Formula  Symmetry  Case  Theory  Remark  Result
a-HfO2 (6.7 OH/nm²)  -  reaction O-H* + InMe3 → O-InMe2* + CH4 (InMe3 = trimethylindium), 1.19 nm² cell  rev-vdW-DF2//r2SCAN+rVV10  not checked against measurements; one patch of a glass that a learned potential made  reaction energy (from the separated reactants to the adsorbed products) -1.76 eV; reaction energy (from the separated reactants to the separated products) -1.68 eV; desorption energy of the gaseous product 0.08 eV
gas-phase reaction SiF3(NEt2) → SiF2(NEt2) + F  -  -  PBE0-D3(BJ)  -  bond dissociation enthalpy at 298 K 651.2 kJ/mol; reaction entropy at 298 K and 1 bar 145 J/(mol K)
Ta(NtBu)(NEt2)3 adsorbed on W(110), with half a layer of O in threefold hollows (2×1)  -  coverage 0.59 per nm², intact  vdW-DF2  not checked against measurements  adsorption energy (negative if bound) -0.52 eV
amorphous InGaZnO_x (In/Ga/Zn molar ratio 1/2/1)  -  O atom (bonded to 1 In, 1 Ga and 2 Zn; 2.28 Å from the defect) at an O vacancy holding two H (charge +2; as one H on metal and a hydroxyl; the missing O was bonded to 1 Ga and 3 Zn; nearest metals Zn at 1.8 Å, Zn at 1.9 Å, Zn at 2.1 Å, Ga at 2.4 Å and In at 3.4 Å)  r2SCAN  such values missed their lab check; a learned potential made the glass  quadrupole coupling C_Q of ¹⁷O -2.38 MHz; field-gradient asymmetry η 0.79
gas-phase reaction Ta(NMe2)5 + HF → TaF(NMe2)4 + HNMe2  -  -  transition-state theory on ωB97M(2)//PBE0-D3(BJ)  not checked against measurements; the reactants first form a complex; the barrier from the reactants' complex may be much higher  log10 of the rate per molecule in s⁻¹ under 100 Pa of the co-reactant (200 °C) 6.7; log10 of the rate per molecule in s⁻¹ under 100 Pa of the co-reactant (300 °C) 6.0; log10 of the rate per molecule in s⁻¹ under 100 Pa of the co-reactant (400 °C) 5.5
gaseous Ta(SH)5⁻  -  doublet, anion of: pentakis(sulfanyl)tantalum  ωB97X-D3(BJ)  -  zero-point energy 1.294 eV
Si(111) with a full monolayer of atomic H in atop positions  -  ordered monolayer of the alkene C14H28 (Si-H* + R-CH=CH2 → Si-CH2CH2R*, R = dodecyl), 3.13 molecules per nm², 2 per cell  BEEF-vdW on rev-vdW-DF2 geometries  not checked against measurements  reaction energy per molecule (from the uncoated surface and the gas, negative if favourable) -1.91 eV
bare Mo(110) surface  -  surface Mo atom (bonded to 10 Mo, and to F of the adsorbate; level with the adsorbate-free surface's top heavy atom; one of 7 alike) beside reacted SF6 (split into S (on Mo) and 6 × F (on Mo)), coverage 0.89 per nm²  r2SCAN on r2SCAN+rVV10 geometries  other products may be lower  Bader charge of Mo (ground state) 0.27 e; Bader charge of Mo (with the core hole, counting its charge) -0.16 e; range of the initial-state Mo 3d5/2 shifts over the like atoms (highest less lowest) 0.07 eV
aqueous conversion of [Mg(HO2)(H2O)5]⁺ (octahedral, singlet, ligand bound by 1 O, protonated at O) to [Mg(HO2)(H2O)4]⁺ (octahedral, singlet, ligand bound by 1 O and 1 OH, protonated at coordinated O)  -  balanced by liquid water; ligand, in any protonation state: peroxide  ωB97M-V/SMD//B3LYP-D4 with no outer waters  not checked against measurements  standard Gibbs energy change at 25 °C 1.9 kJ/mol
hydroxyl-covered α-Al2O3(1-102) bearing 4.1 bridging and 4.1 terminal OH per nm²  -  -  HSE06 ΔSCF on r2SCAN+rVV10 geometries  its calibration, in a metal, may not carry over  core-level Al 2p3/2 binding energy (interior line, about 6 Å deep, from the vacuum level, calibrated to one measured line) 78.89 eV
ordered Ge0.25Si0.75  P-4m2, no. 115  Ta_i center, an ordered alloy  r2SCAN with HSE06 band edges  a lower state may be missing; a further charge may be stable; this method missed its lab check  highest stable charge 1 e; lowest stable charge 0.00 e
Hf  P6_3/mmc, no. 194  V_Hf× center  optB86b-vdW on r2SCAN geometries  not checked against measurements  formation energy 2.32 eV
the gas-phase dissociative ionization e⁻ + SeHI → SeH + I⁺ + 2 e⁻  -  -  B2GP-PLYP-D3(BJ)//ωB97X-D3(BJ)  not checked against measurements  thermochemical threshold energy at 0 K 11.93 eV
O-vacancy defect in an a-In-Ga-O film composition of In:Ga = 3:1 (atomic)  -  -  HSE06  a learned potential made the glass; not checked against measurements  standard deviation over samples of the long-range migration barrier from the deepest site (charge +2) 0.23 eV
(2×1) Si0.5Ge0.5(100) with one hydrogen atom chemisorbed on each atom of the surface dimers  -  etch step (*Si)Si(OH)3 + H2O(g) → *SiH + Si(OH)4(g) (H2O breaking the last Si-Si back bond; once the site has reacted with 2 H2O), at the Si that starts bonded to O at 1.63, O at 1.64, O at 1.65 and Si at 2.36 Å, whose 2.36 Å bond breaks, 1.22 nm² cell  HSE06-D3(BJ)//r2SCAN+rVV10 with a ωB97M-V cluster correction  r2SCAN+rVV10 missed its lab check on barriers; may include the relief of strain in an etched pit; one random arrangement of the alloy  reverse barrier (from the adsorbed products) 2.68 eV
low-density non-crystalline SiO2  -  one Kr atom, at one cell's lowest site, centred 3.5 Å from the nearest atom of the undisturbed glass, closest contact Kr to O 3.50 Å  rev-vdW-DF2 on r2SCAN+rVV10 geometries  not checked against measurements; the glass is a bond-switching model  solution energy (from the free gas, negative if bound) -0.31 eV
In-Zn-O in the amorphous phase (In:Zn at. ratio 5:1)  -  O atom (bonded to 3 In; 3.58 Å from the defect) at an O vacancy (charge +2; the missing O was bonded to 4 In; nearest metals In at 2.1 Å, In at 2.2 Å, In at 2.4 Å, In at 2.8 Å and In at 3.6 Å)  HSE06 on r2SCAN geometries  such values missed their lab check; a learned potential made the glass  quadrupole coupling C_Q of ¹⁷O 3.68 MHz
C2H4* → CH2CH* + H* on Ru(0001) precovered with 9.8 CH/nm²  -  1.02 nm² cell  optB88-vdW//rev-vdW-DF2  the same calculation in rev-vdW-DF2 missed its lab check on clean surfaces' barriers  activation barrier from the adsorbed reactant 0.60 eV; reverse activation barrier from the separately adsorbed products 0.82 eV; energy of the transition state less that on the clean surface, both relative to the gas 0.62 eV
aqueous-phase [In(C6H15NO3)(H2O)3]3+  -  capped octahedral, singlet, ligand bound by 3 alcohol OH and 1 amine N, protonated at coordinated alcohol O ×3; ligand, in any protonation state: triethanolamine  ωB97M-V/SMD//B3LYP-D4 with no outer waters  -  HOMO energy -10.808 eV; LUMO energy (may be a diffuse state) -0.035 eV; continuum solvation energy -1706.0 kJ/mol; dipole moment (about the center of mass) 6.05 D
Ga-Zn-O in the amorphous phase (Ga:Zn at. ratio 1:1)  -  Ga atom (neighbours O at 1.82, 1.86 and 1.88 Å; H at 1.57 Å; nearest metal Zn at 3.04 Å; 1.57 Å from the defect) at interstitial H (charge -1; as H on metal; nearest metals Ga at 1.6 Å, Ga at 2.2 Å, Ga at 3.0 Å, Zn at 3.1 Å and Zn at 3.3 Å)  r2SCAN  not checked against measurements; a learned potential made the glass; usually not the lowest form at this charge; without the cell's charged background, about 0.2 eV higher per unit of positive charge; with the core hole its sign may differ  initial-state Ga 1s binding-energy shift (relative to its element's mean in the defect-free film) -0.12 eV; initial-state Ga 1s binding-energy shift (relative to the same atom without the defect) -0.30 eV
amorphous InGaZnO_x (In/Ga/Zn molar ratio 1/4/1)  -  O atom (bonded to 2 In and 1 Ga; 3.02 Å from the defect) at interstitial H (charge +1; as a hydroxyl; nearest metals Ga at 2.5 Å, In at 2.7 Å, Ga at 2.8 Å, In at 3.1 Å and Ga at 3.2 Å)  LAK on r2SCAN geometries  such values missed their lab check; a learned potential made the glass  quadrupole coupling C_Q of ¹⁷O 4.13 MHz
Zr2Al  I4/mcm, no. 140  -  RPBE  not checked against measurements  product ρλ of resistivity and mean free path (constant mean free path, along a) 15.1 ×10⁻¹⁶ Ω m²; product ρλ of resistivity and mean free path (constant mean free path, along c) 9.24 ×10⁻¹⁶ Ω m²; product ρλ of resistivity and mean free path (constant mean free path, averaged over directions) 12.5 ×10⁻¹⁶ Ω m²
amorphous InGaZnO4  -  Ga atom (bonded to 5 O and 1 H; to 5 O without the defect; 1.90 Å from the defect) at an O vacancy holding one H (charge -1; as H on metal; the missing O was bonded to 1 In, 1 Ga and 1 Zn; nearest metals In at 1.6 Å, Ga at 1.7 Å, Zn at 2.5 Å, Zn at 2.7 Å and Ga at 3.7 Å)  HSE06 on r2SCAN geometries  such values missed their lab check; a learned potential made the glass; metals trap two of the electrons, and in HSE06 such forms are almost never as stable as charge +1  quadrupole coupling C_Q of ⁷¹Ga -12.3 MHz
the aqueous cleavage of the Si-Si bond of Si(OH)F2-SiH3 (a cluster model of silicon) by OH⁻  -  3 further explicit waters, etchant at 1 mol/L, associative path  LC-ωPBE-D3(BJ)/SMD//B3LYP-D4  this method missed its lab check  Gibbs energy of the reactant complex relative to the separated reactants (25 °C) -25.9 kJ/mol; Gibbs energy of the first transition state relative to the separated reactants (Si-O forms and 2 H transfers, 25 °C) 24.0 kJ/mol; Gibbs energy of the intermediate relative to the separated reactants (adduct, 25 °C) -44.9 kJ/mol; Gibbs energy of the second transition state relative to the separated reactants (Si-Si breaks and H transfer, 25 °C) 20.5 kJ/mol; Gibbs energy of the product complex relative to the separated reactants (25 °C) -151.5 kJ/mol
the gas-phase reaction Ru(dmamp)2 → Ru(dmamp) + dmamp  -  dmamp: 1-dimethylamino-2-methyl-2-propoxo  PBE0-D3(BJ)  not checked against measurements; a ground state's spin is unsure  bond dissociation enthalpy at 298 K 489.1 kJ/mol; reaction entropy at 298 K and 1 bar 233 J/(mol K)
H-elimination step cyclo[CCCH2CH2CCHCH2CH2]* → cyclo[CCCH2CH2CCCH2CH2]* + H* on an Ir(211) slab  -  -  harmonic transition-state theory on r2SCAN+rVV10//rev-vdW-DF2  the same calculation in rev-vdW-DF2 missed its lab check on barriers; a much lower path may exist  log10 of the forward rate constant in s⁻¹ (200 °C) 0.4; log10 of the forward rate constant in s⁻¹ (300 °C) 2.8; log10 of the forward rate constant in s⁻¹ (400 °C) 4.5; log10 of the backward rate constant in s⁻¹ (300 °C, per site at unit coverages) 0.7
Al  Fm-3m, no. 225  Ag_Al center  LAK + defect scattering theory  -  residual resistivity in the dilute limit 1.26 μΩ cm per at.%
all-amorphous Al2O3-on-SiO2 stack  -  O atom (bonded to 3 Al at 1.73 to 1.88 Å; 3.7 Å from the defect's centre; 5.4 Å into the amorphous Al2O3 from the interface) at an O vacancy (charge 0; 4.4 Å into the amorphous Al2O3 from the interface) in a stack  r2SCAN ΔSCF on HSE06 geometries  atoms' shifts narrowly missed their lab check; one small model of the interface; includes a wider rearrangement of the stack; atoms move off their sites  core-level O 1s binding-energy shift (relative to the same atom without the defect) 0.74 eV
6-atom Ta cluster on bare β-Mo2N(001)  -  unreacted with the surface  RPBE  the same calculation in r2SCAN+rVV10 missed its lab check; a larger cell may hold a lower, longer shape; rests on an intact structure that is metastable against reacting with the surface  energy of the heaped or upright form less the flat-lying form 0.35 eV
P21/c HfO2 co-doped with 6.25% Al and 6.25% Sc on the cation sublattice, charge-compensated by vacancies on 3.12% of O sites  -  stress-free, one quasi-random Hf28Al2Sc2O62 cell  HSE06 on r2SCAN+rVV10 geometries  not checked against measurements  computed band gap (counting any defect levels) 5.3 eV
gas-phase reaction WCl5 + SiH3NHSiH3 → W(N(SiH3)2)Cl4 + HCl  -  second reactant: a molecular model of an imide bridge; surface modeled: silicon nitride  transition-state theory with Eckart tunneling on ωB97M-V//ωB97X-D3(BJ) (ωB97X-V for some structures)  not checked against measurements; strong spin-orbit coupling is left out  log10 of the rate constant in cm³ molecule⁻¹ s⁻¹ (100 °C, high-pressure limit) -19.6; log10 of the rate constant in cm³ molecule⁻¹ s⁻¹ (200 °C, high-pressure limit) -18.7; log10 of the rate constant in cm³ molecule⁻¹ s⁻¹ (300 °C, high-pressure limit) -18.1; log10 of the rate constant in cm³ molecule⁻¹ s⁻¹ (400 °C, high-pressure limit) -17.6
gas-phase silylation reaction MoOCl3 + SiH4 → MoO(SiH3)Cl2 + HCl  -  -  PW6B95-D3(BJ)//ωB97X-D3(BJ)  not checked against measurements  activation enthalpy at 298 K (from separated reactants, doublet path) 102.9 kJ/mol